Simulation summary

Task: estimate the HSE06 hybrid DFT result for C40 TaSi2 (P6422).
Answer: density of states N(E) averaged over approximately E_F ± 0.4 eV 0.239 states/eV per atom

Task: estimate the HSE06 hybrid DFT result for a Sn dopant on a W site (Sn_W) in V2WO6 (P42/mnm, no. 136) (on 1 of 4 sublattice sites).
Answer: density of states N(E) averaged over approximately E_F ± 0.4 eV 0.004 states/eV per atom, net spin magnetization integrated over the cell 14 Bohr magnetons and maximum spin magnetic moment on a single atom 1.660 Bohr magnetons